DFT results

We ran PET-OMAD-S (machine-learned potential) on the (11-20) surface of Cu2AsBr [P3m1] (3.5 Å film) and found that its surface energy γ is 0.3 J/m². When the Al2B3P5(010) surface [Cm, monoclinic] (t_film = 6.8 Å) is calculated with DFT-PBEsol, the surface energy γ is 1.1 J/m².